First-principles data

Q: What does r²SCAN+rVV10 give for a T-phase (P42/nmc) HfO2 (112) film with 8 layers of metal ions and vacuum on both sides (hkl for a 3.6 × 3.6 × 5.2 Å cell, ε_biax = +1.5%, bare) (remark: not checked against measurements; it may have no barrier to the lower form; only metastable)?
A: The modulus of the in-plane polar displacement uIP (cations relative to anions, slab centre) is 0.028 Å and the magnitude of the out-of-plane cation–anion polar displacement at the film center is 0.000 Å.

Q: What does r²SCAN+rVV10 give for a substrate-free Hf0.5Zr0.5O2 film 8 cation layers thick, cut parallel to the (-101) plane of the monoclinic P21/c crystal (1×2 slab model, Hf and Zr on alternating atomic planes, nothing adsorbed) (remark: not checked against measurements)?
A: The modulus of the in-plane polar displacement uIP (cations relative to anions, slab centre) is 0.043 Å and the magnitude of the out-of-plane cation–anion polar displacement at the film center is 0.000 Å.